Simulation summary

| Formula | Symmetry | Case | Method | Remark | E$_{form}$ [eV] |
|---|---|---|---|---|---|
| PdNi$_{7}$ | Fm$\bar{3}$m, No. 225 | neutral Pd on the Ni site (Pd$_{Ni}$) (next to 12 Ni), 32-atom cell, Ni-rich | GGA-PBEsol | - | -0.31 |
| GdFe$_{2}$ | Fd$\bar{3}$m, No. 227 | neutral Fe on the Gd site (Fe$_{Gd}$), 24-atom cell, Fe-rich | GGA-PBEsol | - | 0.99 |
| K$_{2}$Ca$_{2}$SbBi | P4mm, No. 99 | neutral Sb on the Bi site (Sb$_{Bi}$), 24-atom cell, from the pure elements | BEEF-vdW | doubtful: it includes the strain energy of another functional's geometry | -0.35 |
| BaCuBi | P-6m2 | neutral Bi-on-Cu antisite, 24-atom cell, from the pure elements | r²SCAN | - | 0.15 |
| Hf$_{4}$NbCN$_{4}$ | R3m, No. 160 | neutral missing Hf atom (V$_{Hf}$) (site 4 of 4), 30-atom cell, from the pure elements | DFT-LDA | doubtful: it includes the strain energy of another functional's geometry | 3.18 |
| Ag5ZnIn | P4/mmm | neutral Zn vacancy, 28-atom cell, from the pure elements | r²SCAN | - | 0.63 |
| BaAg$_{3}$Sb$_{2}$ | P$\bar{1}$, No. 2 | neutral missing Ag atom (V$_{Ag}$) (next to 7 Ag and 3 Sb), 24-atom cell, from the pure elements | r²SCAN | - | 0.20 |
| ordered Ba$_{0.5}$Ca$_{0.5}$N$_{2}$ | C2, No. 5 | neutral Ca on the Ba site (Ca$_{Ba}$), 24-atom cell, from the pure elements | DFT-LDA | doubtful: it includes the strain energy of another functional's geometry | 0.53 |
| GeNb$_{2}$SiSb$_{2}$ | P$\bar{4}$m2, No. 115 | neutral interstitial Ge (Ge$_{i}$), 24-atom cell, from the pure elements | TM | doubtful: it includes the strain energy of another functional's geometry | 4.30 |
| YMnRuC$_{2}$ | I$\bar{4}$m2, No. 119 | neutral missing Ru atom (V$_{Ru}$), 25-atom cell, from the pure elements | GAM | doubtful: it includes the strain energy of another functional's geometry | 1.57 |
| S1 Se1 Te2 W2 | P3m1, trigonal | neutral point defect v(W) (next to 3 S and 3 Te), 24-atom cell, chemical potentials of the pure elements | MACE-MPA-0 (machine-learned potential) | doubtful: it includes the strain energy of another functional's geometry | 2.03 |
| In$_{2}$Al$_{2}$AsSb$_{3}$ | Pm, No. 6 | neutral missing In atom (V$_{In}$) (next to 4 Sb), 32-atom cell, from the pure elements | r2SCAN+rVV10 | - | 2.31 |
| ordered GaP$_{0.875}$As$_{0.125}$ | Fmm2, No. 42 | neutral As on the Ga site (As$_{Ga}$) (site 4 of 4), 32-atom cell, from the pure elements | r²SCAN | - | 2.86 |
| Mg$_{3}$Y$_{3}$RhAgCu | P3, No. 143 | neutral missing Mg atom (V$_{Mg}$), 27-atom cell, from the pure elements | GGA-PBEsol | - | 1.52 |
| TaWS$_{2}$Se$_{2}$ | P3m1, No. 156 | neutral S on the W site (S$_{W}$), 24-atom cell, from the pure elements | r2SCAN+D3(BJ) | - | 5.74 |
| ScCoNiGe$_{2}$ | I$\bar{4}$m2, No. 119 | neutral Sc on the Ge site (Sc$_{Ge}$), 25-atom cell, from the pure elements | GGA-PBEsol | - | 1.78 |
| Ti$_{2}$IrRhNi$_{2}$Al$_{2}$ | P$\bar{4}$m2, No. 115 | neutral Ti on the Al site (Ti$_{Al}$), 32-atom cell, from the pure elements | HSE | doubtful: it includes the strain energy of another functional's geometry | 0.98 |
| Na$_{3}$B$_{20}$ | Cmmm, No. 65 | neutral missing B atom (V$_{B}$) (site 2 of 6), 46-atom cell, B-rich | HSE | doubtful: it includes the strain energy of another functional's geometry | 3.90 |
| Pt$_{12}$GaSn$_{3}$ | P4/mmm, No. 123 | neutral missing Pt atom (V$_{Pt}$) (site 5 of 5), 32-atom cell, from the pure elements | GGA-PBEsol | - | 0.69 |
| ZrNb$_{2}$MoN$_{4}$ | P3m1, No. 156 | neutral missing N atom (V$_{N}$) (next to 3 Mo and 3 Nb), 32-atom cell, from the pure elements | r2SCAN+SOC | doubtful: it includes the strain energy of another functional's geometry | 1.46 |
| Ni$_{7}$B$_{3}$ | P6$_{3}$mc, No. 186 | neutral missing Ni atom (V$_{Ni}$) (site 3 of 3), 40-atom cell, B-rich | GGA-PBEsol | - | 1.12 |
| CaIn$_{3}$ | P6$_{3}$/mmc, No. 194 | neutral B interstitial defect (B$_{i}$), 24-atom cell, Ca-rich | r2SCAN+SOC | doubtful: it includes the strain energy of another functional's geometry | 1.91 |
| AgGaSe$_{2}$O$_{8}$ | C2/m, No. 12 | neutral missing O atom (V$_{O}$) (site 1 of 3), 48-atom cell, from the pure elements | HSE | doubtful: it includes the strain energy of another functional's geometry | 0.89 |
| InGa$_{2}$As$_{3}$ | Pmm2, No. 25 | neutral missing Ga atom (V$_{Ga}$) (site 2 of 3), 24-atom cell, from the pure elements | HSE | doubtful: it includes the strain energy of another functional's geometry | 3.97 |
| Pt$_{7}$Ge | Fm$\bar{3}$m, No. 225 | neutral Pt on the Ge site (Pt$_{Ge}$), 32-atom cell, Ge-rich | HSE | doubtful: it includes the strain energy of another functional's geometry | 2.42 |
| CaLa6Te8 | I4/mmm | neutral Te vacancy (5-fold site), 30-atom cell, from the pure elements | DFT-LDA | doubtful: it includes the strain energy of another functional's geometry | 4.36 |
| SnPtS2Te2 | Pm | neutral S interstitial, 24-atom cell, from the pure elements | rVV10 | - | 0.94 |
| Cu$_{14}$ZnSn | Amm2, No. 38 | neutral missing Cu atom (V$_{Cu}$) (site 5 of 7), 48-atom cell, from the pure elements | BEEF-vdW | doubtful: it includes the strain energy of another functional's geometry | 0.93 |
| ordered PbS$_{0.75}$Se$_{0.25}$ | P2/m, No. 10 | neutral missing Se atom (V$_{Se}$), 32-atom cell, from the pure elements | rVV10 | - | 2.11 |
| Hf4CN3 | C2/m | neutral N-on-C antisite, 48-atom cell, from the pure elements | GGA-PBEsol | - | -1.70 |
| BaCaGa$_{2}$Si$_{2}$ | P6$_{3}$/mmc, No. 194 | neutral missing Si atom (V$_{Si}$), 36-atom cell, from the pure elements | GGA-PBEsol | - | 1.62 |
| MgY2S3 | P-3m1 | neutral S vacancy (next to 3 Mg and 3 Y), 24-atom cell, from the pure elements | r²SCAN | - | 4.68 |